First-principles data

hexagonal K3YSi2O7 [No. 193]
functional: r2SCAN meta-GGA
magnetization M: 0.00 μ_B/atom